DFT results

Compound, Case, Method, Remark, C_Q (e²qQ/h) of ¹⁷O [MHz]
"InGaZnO4 (amorphous, low density, 4.75 g/cm³)", "O atom (bonded to 2 In and 1 Ga; 3.57 Å from the defect) at an O vacancy holding two H (charge 0; as two H on metals; the missing O was bonded to 1 In, 1 Ga and 1 Zn; nearest metals Ga at 2.0 Å, Zn at 2.2 Å, In at 2.2 Å, Ga at 3.0 Å and Zn at 3.7 Å)", HSE06 on r2SCAN geometries, such values missed their lab check; a learned potential made the glass, 5.84